DFT results

* zirconium titanium palladium silicide (ZrTiPd₂Si₂) in R3m, No. 160: LDA volume 17 Å³ per atom